First-principles data

r²SCAN run on AcIr2Si2 (011) [P2_1/c] finished: surface formation energy = 1.4 J/m^2
r2SCAN+rVV10 run on Sr7Mg2Sb2Te6 [P-3m1] finished: total magnetic moment per atom = 0.0 μB per atom
r²SCAN run on Zn2SiS4 [I-4] finished: calculated density = 3.40 g/cm3, ΔE vs. competing phases = 25 meV atom⁻¹, cohesive energy = 3.64 eV/atom
r²SCAN run on Au2Ti4N3 [P-3m1] finished: mean linear thermal expansion coefficient at 300 K within the full quasi-harmonic approximation (r2SCAN) = 10.4 ×10⁻⁶ K⁻¹, degree of cancellation of the positive thermal expansivity contribution by negative-γ phonon modes at T = 300 K (r2SCAN meta-GGA) = 0.00 %, minimum eigenvalue of the thermal expansion tensor at T = 300 K calculated with r2SCAN = 8.0 ×10⁻⁶ K⁻¹, maximum directional CTE α_max (r2SCAN, 300 K) = 10.5 ×10⁻⁶ K⁻¹
r2SCAN+rVV10 run on LiTaTe2 [P63/mmc], (0001) surface (remark: may be polar) finished: surface formation energy = 0.9 J/m^2
r2SCAN+U run on CuReO4 (copper(I) perrhenate) [Fd-3m] finished: theoretical E_g = 2.6 eV
r2SCAN+rVV10 run on KYThTiO6 [P4/nmm] finished: G-modulus = 60 GPa, E-modulus = 157 GPa
r2SCAN+U+rVV10 run on TaVO5 [P4/n] finished: total magnetic moment per atom = 0.0 μB per atom
r²SCAN run on La6RhBi3Se2 [C2/m] finished: calculated density = 7.31 g/cm3, ΔE vs. competing phases = 68 meV atom⁻¹, cohesive energy = 4.89 eV/atom, Fermi-level density of states = 0.40 per eV per atom
r²SCAN run on Ni2Ga2Ge [P-3m1] finished: G-modulus = 66 GPa, E-modulus = 170 GPa
r²SCAN run on Ti4Ta3Tc9 [Pm-3m], spin polarization neglected finished: formation enthalpy = -0.5 eV/atom
r²SCAN run on La7YGa8O24 (110) [Pm] finished: surface formation energy = 1.3 J/m^2
r²SCAN run on YZrSiS2 [P4/nmm] finished: formation enthalpy = -1.7 eV/atom
GW (G0W0@r2SCAN) run on cubic pyrochlore yttrium pyrogermanate, start: r²SCAN finished: theoretical E_g = 5.9 eV
r²SCAN run on Sn2Ta2O7 [C2/c] finished: formation enthalpy = -2.5 eV/atom
r²SCAN run on CoIrGe [Pnma] (remark: the magnetic order is undecided) finished: largest local moment = 1.60 μB, magnetisation μ_0M = 0.45 T, magnitude of the spin polarization at the Fermi level = 42 %, lowest energy among non-FM spin configurations, referenced to FM = 3 meV per magnetic atom
r2SCAN+rVV10 run on CsLi2BaPt2 [P4/nmm], (001) surface finished: work function = 1.9 eV
r²SCAN run on W26C27 (011) [Amm2] finished: surface formation energy = 3.3 J/m^2
r²SCAN run on MgZnSi2N4 [Pc] finished: total magnetic moment per atom = 0.0 μB per atom
r²SCAN run on spinel Li2ZnMn3O8 finished: calculated density = 4.57 g/cm3, ΔE vs. competing phases = -26 meV atom⁻¹, cohesive energy = 4.76 eV/atom; vs measured: Li2ZnMn3O8 (ordered spinel): density = 4.5 g/cm³ (X-ray density)
r²SCAN run on Ni5AlGe [P4/mmm] finished: volume per atom = 12 Å^3/atom
r2SCAN+U run on AlMoO3 [P2_1/m] finished: calculated density = 4.76 g/cm3, ΔE vs. competing phases = 89 meV atom⁻¹
r²SCAN run on Mg2Ir5BeB2 [P4/mbm] finished: G-modulus = 115 GPa, E-modulus = 297 GPa
r²SCAN run on KTi3Mo10S26 [P-6] finished: G-modulus = 16 GPa, E-modulus = 39 GPa